Simulation summary

crystal; space group; case; method; remark; result; experiment
Mg2CdZnS4; I-42m; temperature: 300; hybrid DFT (HSE06); -; "lattice thermal conductivity along the most conductive direction at 300 K from the Boltzmann transport equation with HSE06 11.54 W m⁻¹ K⁻¹; mean lattice contribution to the thermal conductivity at 300 K with all elements monoisotopic (Boltzmann equation, HSE06) 10.90 W m⁻¹ K⁻¹; relative contribution of four-phonon processes to the scattering of heat-carrying modes at 300 K, from the Boltzmann transport equation with HSE06 10.0 %; Λ_50 at 300 K (phonon BTE, HSE06) 144.1 nm; κ_lat (a axis, 300 K, HSE06 BTE) 11.54 W m⁻¹ K⁻¹; BTE-calculated LTC along the b axis at 300 K using HSE06 11.54 W m⁻¹ K⁻¹"; -
Al4 As4 Se1 Zn1; No. 160; -; hybrid DFT (HSE06); -; lattice thermal conductivity along the most conductive direction at 300 K from the Boltzmann transport equation with HSE06 27.13 W m⁻¹ K⁻¹; -
rocksalt YbTe; -; -; hybrid DFT (HSE06); -; lattice thermal conductivity along the most conductive direction at 300 K from the Boltzmann transport equation with HSE06 6.97 W m⁻¹ K⁻¹; -
Ba2 Cr1 Nb1 O6; No. 166; temperature: 300; hybrid DFT (HSE06); without scattering by spins; "lattice thermal conductivity along the most conductive direction at 300 K from the Boltzmann transport equation with HSE06 3.46 W m⁻¹ K⁻¹; mean lattice contribution to the thermal conductivity at 300 K with all elements monoisotopic (Boltzmann equation, HSE06) 3.28 W m⁻¹ K⁻¹; κ_lat (a axis, 300 K, HSE06 BTE) 3.18 W m⁻¹ K⁻¹; BTE-calculated LTC along the b axis at 300 K using HSE06 3.18 W m⁻¹ K⁻¹; κ_L along c at 300 K (HSE06, phonon BTE) 3.46 W m⁻¹ K⁻¹"; -
Cu2ZnIn2S5; Cm; -; hybrid DFT (HSE06); -; lattice thermal conductivity along the most conductive direction at 300 K from the Boltzmann transport equation with HSE06 8.27 W m⁻¹ K⁻¹; -
beta-B2O3; -; temperature: 300; hybrid DFT (HSE06); -; "lattice thermal conductivity along the most conductive direction at 300 K from the Boltzmann transport equation with HSE06 126.81 W m⁻¹ K⁻¹; mean lattice contribution to the thermal conductivity at 300 K with all elements monoisotopic (Boltzmann equation, HSE06) 123.60 W m⁻¹ K⁻¹; relative contribution of four-phonon processes to the scattering of heat-carrying modes at 300 K, from the Boltzmann transport equation with HSE06 2.4 %; Λ_50 at 300 K (phonon BTE, HSE06) 178.5 nm; κ_lat (a axis, 300 K, HSE06 BTE) 126.81 W m⁻¹ K⁻¹; BTE-calculated LTC along the b axis at 300 K using HSE06 108.84 W m⁻¹ K⁻¹"; B2O3 (amorphous): thermal conductivity 0.52 W/(m K) (298 K, hot-wire)
F4 La1 Li1; No. 88; -; hybrid DFT (HSE06); -; lattice thermal conductivity along the most conductive direction at 300 K from the Boltzmann transport equation with HSE06 3.89 W m⁻¹ K⁻¹; -
Li4TiO4; Cmcm; -; hybrid DFT (HSE06); -; lattice thermal conductivity along the most conductive direction at 300 K from the Boltzmann transport equation with HSE06 10.75 W m⁻¹ K⁻¹; -
Ge2 O6 Zr1; No. 162; temperature: 300; hybrid DFT (HSE06); -; "lattice thermal conductivity along the most conductive direction at 300 K from the Boltzmann transport equation with HSE06 17.65 W m⁻¹ K⁻¹; mean lattice contribution to the thermal conductivity at 300 K with all elements monoisotopic (Boltzmann equation, HSE06) 17.36 W m⁻¹ K⁻¹; relative contribution of four-phonon processes to the scattering of heat-carrying modes at 300 K, from the Boltzmann transport equation with HSE06 2.5 %; Λ_50 at 300 K (phonon BTE, HSE06) 53.3 nm; κ_lat (a axis, 300 K, HSE06 BTE) 17.65 W m⁻¹ K⁻¹; BTE-calculated LTC along the b axis at 300 K using HSE06 17.65 W m⁻¹ K⁻¹"; -
HgCdTe2; R3m; temperature: 300; hybrid DFT (HSE06); -; "lattice thermal conductivity along the most conductive direction at 300 K from the Boltzmann transport equation with HSE06 1.96 W m⁻¹ K⁻¹; mean lattice contribution to the thermal conductivity at 300 K with all elements monoisotopic (Boltzmann equation, HSE06) 1.89 W m⁻¹ K⁻¹; relative contribution of four-phonon processes to the scattering of heat-carrying modes at 300 K, from the Boltzmann transport equation with HSE06 33.0 %; Λ_50 at 300 K (phonon BTE, HSE06) 58.2 nm; κ_lat (a axis, 300 K, HSE06 BTE) 1.96 W m⁻¹ K⁻¹; BTE-calculated LTC along the b axis at 300 K using HSE06 1.96 W m⁻¹ K⁻¹"; -
Ce1 Cs1 Cu1 S3; No. 63; temperature: 300; hybrid DFT (HSE06); -; "lattice thermal conductivity along the most conductive direction at 300 K from the Boltzmann transport equation with HSE06 2.59 W m⁻¹ K⁻¹; mean lattice contribution to the thermal conductivity at 300 K with all elements monoisotopic (Boltzmann equation, HSE06) 1.71 W m⁻¹ K⁻¹; relative contribution of four-phonon processes to the scattering of heat-carrying modes at 300 K, from the Boltzmann transport equation with HSE06 17.8 %; Λ_50 at 300 K (phonon BTE, HSE06) 11.6 nm; κ_lat (a axis, 300 K, HSE06 BTE) 2.59 W m⁻¹ K⁻¹; BTE-calculated LTC along the b axis at 300 K using HSE06 0.68 W m⁻¹ K⁻¹"; -
monoclinic Sr2ZnWO6; -; temperature: 300; hybrid DFT (HSE06); -; "lattice thermal conductivity along the most conductive direction at 300 K from the Boltzmann transport equation with HSE06 2.87 W m⁻¹ K⁻¹; mean lattice contribution to the thermal conductivity at 300 K with all elements monoisotopic (Boltzmann equation, HSE06) 2.69 W m⁻¹ K⁻¹; relative contribution of four-phonon processes to the scattering of heat-carrying modes at 300 K, from the Boltzmann transport equation with HSE06 10.5 %; Λ_50 at 300 K (phonon BTE, HSE06) 10.6 nm; κ_lat (a axis, 300 K, HSE06 BTE) 2.80 W m⁻¹ K⁻¹; BTE-calculated LTC along the b axis at 300 K using HSE06 2.46 W m⁻¹ K⁻¹"; -
chalcopyrite CuAlTe2; -; -; hybrid DFT (HSE06); -; lattice thermal conductivity along the most conductive direction at 300 K from the Boltzmann transport equation with HSE06 8.49 W m⁻¹ K⁻¹; -
Sn2Te3; Pnma; temperature: 300; HSE06+D3; without scattering by electrons; "lattice thermal conductivity along the most conductive direction at 300 K from the Boltzmann transport equation with HSE06 1.64 W m⁻¹ K⁻¹; mean lattice contribution to the thermal conductivity at 300 K with all elements monoisotopic (Boltzmann equation, HSE06) 0.83 W m⁻¹ K⁻¹; κ_lat (a axis, 300 K, HSE06 BTE) 0.47 W m⁻¹ K⁻¹; BTE-calculated LTC along the b axis at 300 K using HSE06 1.64 W m⁻¹ K⁻¹; κ_L along c at 300 K (HSE06, phonon BTE) 0.37 W m⁻¹ K⁻¹"; -
ordered Mg0.25Hg0.75Te; No. 215; temperature: 300; hybrid DFT (HSE06); -; "lattice thermal conductivity along the most conductive direction at 300 K from the Boltzmann transport equation with HSE06 1.15 W m⁻¹ K⁻¹; mean lattice contribution to the thermal conductivity at 300 K with all elements monoisotopic (Boltzmann equation, HSE06) 1.15 W m⁻¹ K⁻¹; relative contribution of four-phonon processes to the scattering of heat-carrying modes at 300 K, from the Boltzmann transport equation with HSE06 39.5 %; Λ_50 at 300 K (phonon BTE, HSE06) 97.7 nm; κ_lat (a axis, 300 K, HSE06 BTE) 1.15 W m⁻¹ K⁻¹; BTE-calculated LTC along the b axis at 300 K using HSE06 1.15 W m⁻¹ K⁻¹"; -
Cu2 Ge1 S1 Te2; No. 36; temperature: 300; hybrid DFT (HSE06); -; "lattice thermal conductivity along the most conductive direction at 300 K from the Boltzmann transport equation with HSE06 4.46 W m⁻¹ K⁻¹; mean lattice contribution to the thermal conductivity at 300 K with all elements monoisotopic (Boltzmann equation, HSE06) 4.07 W m⁻¹ K⁻¹; relative contribution of four-phonon processes to the scattering of heat-carrying modes at 300 K, from the Boltzmann transport equation with HSE06 12.4 %; Λ_50 at 300 K (phonon BTE, HSE06) 116.5 nm; κ_lat (a axis, 300 K, HSE06 BTE) 3.67 W m⁻¹ K⁻¹; BTE-calculated LTC along the b axis at 300 K using HSE06 3.95 W m⁻¹ K⁻¹"; -
ordered Mg0.5Zn0.5S; No. 33; temperature: 300; hybrid DFT (HSE06); -; "lattice thermal conductivity along the most conductive direction at 300 K from the Boltzmann transport equation with HSE06 13.38 W m⁻¹ K⁻¹; mean lattice contribution to the thermal conductivity at 300 K with all elements monoisotopic (Boltzmann equation, HSE06) 13.27 W m⁻¹ K⁻¹; relative contribution of four-phonon processes to the scattering of heat-carrying modes at 300 K, from the Boltzmann transport equation with HSE06 8.5 %; Λ_50 at 300 K (phonon BTE, HSE06) 174.6 nm; κ_lat (a axis, 300 K, HSE06 BTE) 12.29 W m⁻¹ K⁻¹; BTE-calculated LTC along the b axis at 300 K using HSE06 12.81 W m⁻¹ K⁻¹"; -
Li8 O6 Ti1; No. 185; temperature: 300; hybrid DFT (HSE06); -; "lattice thermal conductivity along the most conductive direction at 300 K from the Boltzmann transport equation with HSE06 5.97 W m⁻¹ K⁻¹; mean lattice contribution to the thermal conductivity at 300 K with all elements monoisotopic (Boltzmann equation, HSE06) 6.02 W m⁻¹ K⁻¹; relative contribution of four-phonon processes to the scattering of heat-carrying modes at 300 K, from the Boltzmann transport equation with HSE06 6.5 %; Λ_50 at 300 K (phonon BTE, HSE06) 25.3 nm; κ_lat (a axis, 300 K, HSE06 BTE) 5.97 W m⁻¹ K⁻¹; BTE-calculated LTC along the b axis at 300 K using HSE06 5.97 W m⁻¹ K⁻¹"; -
pyrochlore Sm2Sn2O7; -; -; hybrid DFT (HSE06); -; lattice thermal conductivity along the most conductive direction at 300 K from the Boltzmann transport equation with HSE06 3.82 W m⁻¹ K⁻¹; -
CdSnP2 chalcopyrite; -; -; hybrid DFT (HSE06); -; "lattice thermal conductivity along the most conductive direction at 300 K from the Boltzmann transport equation with HSE06 20.40 W m⁻¹ K⁻¹; HSE06 gain in phonon thermal conductivity at 300 K on removing isotope scattering 4.6 %"; -
Ba1 Ge1 Na2 O4; No. 121; -; hybrid DFT (HSE06); -; lattice thermal conductivity along the most conductive direction at 300 K from the Boltzmann transport equation with HSE06 2.27 W m⁻¹ K⁻¹; -
Al1 Cs1 F4; No. 189; temperature: 300; hybrid DFT (HSE06); -; "lattice thermal conductivity along the most conductive direction at 300 K from the Boltzmann transport equation with HSE06 3.93 W m⁻¹ K⁻¹; mean lattice contribution to the thermal conductivity at 300 K with all elements monoisotopic (Boltzmann equation, HSE06) 1.62 W m⁻¹ K⁻¹; relative contribution of four-phonon processes to the scattering of heat-carrying modes at 300 K, from the Boltzmann transport equation with HSE06 14.7 %; Λ_50 at 300 K (phonon BTE, HSE06) 2.8 nm; κ_lat (a axis, 300 K, HSE06 BTE) 0.47 W m⁻¹ K⁻¹; BTE-calculated LTC along the b axis at 300 K using HSE06 0.47 W m⁻¹ K⁻¹"; -
farringtonite Mg3(PO4)2; No. 14; temperature: 300; hybrid DFT (HSE06); -; "lattice thermal conductivity along the most conductive direction at 300 K from the Boltzmann transport equation with HSE06 8.29 W m⁻¹ K⁻¹; mean lattice contribution to the thermal conductivity at 300 K with all elements monoisotopic (Boltzmann equation, HSE06) 6.43 W m⁻¹ K⁻¹; relative contribution of four-phonon processes to the scattering of heat-carrying modes at 300 K, from the Boltzmann transport equation with HSE06 8.0 %; Λ_50 at 300 K (phonon BTE, HSE06) 22.0 nm; κ_lat (a axis, 300 K, HSE06 BTE) 7.94 W m⁻¹ K⁻¹; BTE-calculated LTC along the b axis at 300 K using HSE06 4.77 W m⁻¹ K⁻¹"; -
LiIO3; P63; temperature: 300; hybrid DFT (HSE06); -; "lattice thermal conductivity along the most conductive direction at 300 K from the Boltzmann transport equation with HSE06 1.81 W m⁻¹ K⁻¹; mean lattice contribution to the thermal conductivity at 300 K with all elements monoisotopic (Boltzmann equation, HSE06) 1.77 W m⁻¹ K⁻¹; relative contribution of four-phonon processes to the scattering of heat-carrying modes at 300 K, from the Boltzmann transport equation with HSE06 14.9 %; Λ_50 at 300 K (phonon BTE, HSE06) 4.3 nm; κ_lat (a axis, 300 K, HSE06 BTE) 1.75 W m⁻¹ K⁻¹; BTE-calculated LTC along the b axis at 300 K using HSE06 1.75 W m⁻¹ K⁻¹"; thermal conductivity 1.27 W/(m K) (α, single crystal, in the basal plane)